Calculated properties

Q: What does r²SCAN give for Cu-site Mn (Mn_Cu) (next to 10 Cu and 2 In) in Cu₇In (space group Fm-3m) (1 of 28 replaced)?
A: The electronic density of states near the Fermi level (within about 0.4 eV) is 0.283 states/eV per atom, the degree of spin polarisation around EF is -8.71 %, the total spin magnetic moment of the cell is 4.192 Bohr magnetons and the highest spin magnetic moment among all atomic sites is 4.010 Bohr magnetons.

Q: What does HSE06 give for the (100) face of Cu₂MnS₄Si (space group I-42m) (film thickness 13.2 Å) (remark: doubtful: it includes the strain energy of another functional's geometry)?
A: The γ_surf is 1.13 J m⁻².

Q: What does r²SCAN give for Al-site Sn (Sn_Al) (site 3 of 4) in Al₇Ti₃ (space group P-1) (1 of 21 replaced)?
A: The substitutional energy is 0.84 eV.

Task: estimate the TASK result for Ca-site Ti (Ti_Ca) in calcium monoaluminate (CaAl₂O₄) (space group P2₁/m) (1 of 4 replaced).
Answer: total spin magnetic moment of the cell 2 Bohr magnetons and highest spin magnetic moment among all atomic sites 1.701 Bohr magnetons

Q: What does r²SCAN give for a neutral Fe vacancy in EuFe4Al8 (space group I4/mmm) (26-atom cell, from the pure elements) (remark: doubtful)?
A: The E_form is 1.81 eV.

Task: estimate the OFR2 result for the (10-10) face of beta2-F₆Na₂Th (film thickness 10.4 Å).
Answer: ionization potential 7.74 eV

Task: estimate the r²SCAN result for Sb-site As (As_Sb) in Ga₂S₄Sb (space group I4/m) (1 of 4 replaced).
Answer: substitutional energy 0.63 eV

Task: estimate the HSE06 result for O-site Br (Br_O) in cubic antiperovskite Ca₃OSn (1 of 8 replaced).
Answer: calculated largest spacing between adjacent energy levels near the Fermi level 0.390 eV and calculated HOMO-LUMO energy gap ΔEHL 0.000 eV

Q: What does HSE06 give for the (001) face of Se₈SiTa₄ (space group F-43m) (film thickness 10.3 Å)?
A: The calculated direct gap Eg,dir is 0.838 eV.

Task: estimate the PET-OMAD-S (machine-learned potential) result for AgY₃Zn₂ (space group P-3m1).
Answer: isotropic shear modulus μ (Hill approximation) 27.52 GPa, VRH-averaged elastic modulus E 72.13 GPa, maximum phonon frequency at Γ (simulation cell) 147.0 cm^-1, mixing energy relative to YAg and YZn in the Pm-3m structure 5.563 meV per atom, Poisson's ratio from the Hill-averaged bulk and shear moduli 0.311 and longitudinal wave speed cL in a polycrystal 3.993 km s⁻¹

Task: estimate the PBEsol result for LaSSe₂Yb (space group Cmc2₁).
Answer: average volume per atom 24.9 Å^3/atom

Q: What does r²SCAN give for Ba-site Lu (Lu_Ba) in BaCuN (space group P4₂/mmc) (1 of 8 replaced)?
A: The unit-cell edge length a is 3.761 Å, the unit cell dimension c is 7.968 Å, the ⟨d⟩ from the doped site to its 4 NNs is 2.316 Å and the atomic volume change ΔΩ/Ω0 is -3.591 %.

Task: estimate the PET-MAD-S 1.6 (machine-learned potential) result for the (001) face of Nb₂Ti₃ (space group I4/mmm) (film thickness 21.8 Å).
Answer: γ_surf 1.78 J m⁻²

Task: estimate the HSE06 result for AuBr₄Cs₅ (space group I4/mmm).
Answer: calculated energy gap 3.31 eV

Task: estimate the PET-MAD-S 1.6 (machine-learned potential) result for AgAu₃Ba₃In₂ (space group Cm).
Answer: ΔEf -0.66 eV/atom

Q: What does MACE-MPA-0 (machine-learned potential) give for HfC2 (space group Cmmm)?
A: The average volume per atom is 10.8 Å^3/atom.